First-principles data

With r2SCAN meta-GGA, we obtain for ZrNbMoIr (space group F-43m) a small-sphere absorption in water over the 400–700 nm range of 7.3 μm²/μm³ and a small-sphere absorption in water over the 700–1350 nm range of 3.0 μm²/μm³. With HSE06 hybrid DFT, we obtain for Na5LiCl6 (space group C2/m) a theoretical bandgap energy of 6.7 eV. Calculations on Sr2ZnGe3 (space group Fmmm) with r2SCAN meta-GGA yield a 4d-projected local density of states at the Fermi level per eV per strontium atom of 0.50, a 3d-projected local density of states at the Fermi level per eV per zinc atom of 0.013, a 4s-projected local density of states at the Fermi level per eV per germanium atom of 0.061 and a 4p-projected local density of states at the Fermi level per eV per germanium atom of 0.28. Calculations on TaPt9Al2 (space group P4/mmm) with r2SCAN meta-GGA yield a 5d-projected local density of states at the Fermi level per eV per tantalum atom of 0.11, a 5d-projected local density of states at the Fermi level per eV per platinum atom of 0.45 and a 3p-projected local density of states at the Fermi level per eV per aluminum atom of 0.11. With r2SCAN+rVV10, we obtain for Cs3Sb (space group P63/mmc) a conduction-band effective mass of 0.23 m_e. Calculations on ScMgIr (space group P-62m) with r2SCAN meta-GGA yield an electronic density of states N(E_F) with SO coupling of 0.46 per eV per atom and a spin-orbit-corrected cohesive energy E_coh of 4.67 eV per atom. Calculations on Ta2CoIrGe2 (space group Pm) with r2SCAN meta-GGA yield a formation energy per atom of -0.6 eV per atom. With r2SCAN+rVV10, we obtain for TlHgIBr2 (space group P21/m) a splitting of the top two valence bands of 0.00 eV.